{"formula": "Mg2GeO4", "sg": "I-42d", "xc": "r2SCAN, quasi-harmonic to first order", "r2SCAN-calculated average linear thermal expansivity at T = 300 K [×10⁻⁶ K⁻¹]": 1.3, "r²SCAN mean coefficient of linear thermal expansion (CLTE) between 300 and 1000 K [×10⁻⁶ K⁻¹]": 3.0, "r2SCAN Grüneisen parameter γ at 300 K": 0.17, "constant-volume thermal pressure coefficient at 300 K from the r2SCAN functional [MPa/K]": 0.40}